| crystal | symmetry | system | functional | remark | result |
|---|---|---|---|---|---|
| (0001) CaAl2Si2-type BaMg2As2 surface | - | Mg-terminated, with As beneath, from the bulk band edges | DFT-HSE06 | - | ionization potential 4.22 eV |
| WSb2O6 | P-1, no. 2 | W antisite on the Sb site, 2i site at (0.38, 0.92, 0.33) | r²SCAN with HSE06 band edges | further charges may be stable | unpaired electrons (charge +3) 0.00; unpaired electrons (charge +2) 1 |
| (201) WMnIr6 surface | P4/mmm, no. 123 | WMnIr6-terminated, with WMnIr6 beneath | DFT-r2SCAN | - | surface energy 2.67 J/m² |
| KTaS5 | P21/c, no. 14 | S-site Br, 4e site at (0.45, 0.08, 0.05), most favorable growth conditions for the defect | r²SCAN with HSE06 band edges | - | formation energy with Fermi level in mid gap 1.30 eV |
| Ge7Si25 | P1 | (010) surface, ending in Ge2Si6 over GeSi7 | DFT-r2SCAN | - | work function 4.62 eV |
| Ga2GeSe | I-42d, no. 122 | Ga-site Mg | DD-RSH-CAM | further charges may be stable | transition level above valence band (0/-1) 0.51 eV; transition level below conduction band (0/-1) 0.83 eV |
| bixbyite indium oxide | - | In-site Bi, 24d: 0.28, 0, 0.25 | DFT-HSE06 | further charges may be stable | zero phonon line (hole capture at charge +1) 1.52 eV; relaxation energy (hole capture at charge +1) 0.93 eV; mean phonon energy (hole capture at charge +1) 62 meV; lower bound on the Huang Rhys factor (hole capture at charge +1) 14.9; classical barrier to nonradiative capture (hole capture at charge +1) 0.10 eV |
| alpha-calcium fluoride | - | Y–Y complex (Y_Ca–Y_Ca) | DFT-HSE06 | the host may rearrange around Y_Ca–Y_Ca(-2) | net spin moment (charge -2) 2 μB |